First-principles data

According to HSE06 on r²SCAN geometries, an O atom (bonded to 1 In and 2 Ga; 3.61 Å from the defect) at an O vacancy holding one H (charge -1; as H on metal; the missing O was bonded to 3 Ga; nearest metals Ga at 1.9 Å, Ga at 2.4 Å, Ga at 2.5 Å, Ga at 2.7 Å and Zn at 3.4 Å) in a-InGaZnO4 obtained at a quenching rate of 3 K ps⁻¹ (remark: such values missed their lab check; a learned potential made the glass; it may ionize in a larger cell; metals trap two of the electrons, and in HSE06 such forms are almost never as stable as charge +1) has a quadrupole coupling C_Q of ¹⁷O of 6.39 MHz.

At the HSE06 on r²SCAN geometries level, an O atom (bonded to 2 In and 1 Ga at 1.85 to 2.14 Å) in amorphous indium gallium zinc oxide with an atomic ratio of In:Ga:Zn = 3:1:2 (quenched structure 1, no defects) (remark: such values missed their lab check; a learned potential made the glass) shows a quadrupole coupling C_Q of ¹⁷O of 5.12 MHz.

At the r²SCAN level, an O atom (bonded to 2 In and 1 Zn at 1.89 to 2.13 Å) in amorphous indium gallium zinc oxide with an atomic ratio of In:Ga:Zn = 2:1:1 (quenched structure 4, no defects) (remark: such values missed their lab check; a learned potential made the glass) shows a quadrupole coupling C_Q of ¹⁷O of 2.93 MHz and a field-gradient asymmetry η of 0.50.

According to LAK on r²SCAN geometries, an O atom (bonded to 2 Ga and 1 Zn; 3.54 Å from the defect) at interstitial H (charge -1; as a hydroxyl; nearest metals Ga at 2.4 Å, Zn at 2.6 Å, In at 3.0 Å, Ga at 3.1 Å and Zn at 3.3 Å) in amorphous indium gallium zinc oxide with an atomic ratio of In:Ga:Zn = 1:3:2 (remark: such values missed their lab check; a learned potential made the glass; metals trap two of the electrons, and in HSE06 such forms are almost never as stable as charge +1; includes a lasting rearrangement of the glass) has a quadrupole coupling C_Q of ¹⁷O of -3.58 MHz.